DFT results

| crystal | symmetry | case | method | volume [Å³ per atom] |
|---|---|---|---|---|
| GaCrMoTe4 | C2/m, no. 12 | - | r²SCAN+rVV10 | 26.2 |
| Ca8SnO10 | Pmma, no. 51 | non-spin-polarized | r2SCAN meta-GGA | 14.2 |
| Fe2Al5Ge3 | Cm, no. 8 | - | r2SCAN meta-GGA | 16.5 |
| HfInBiSe | Cm, no. 8 | - | r²SCAN+rVV10 | 25.3 |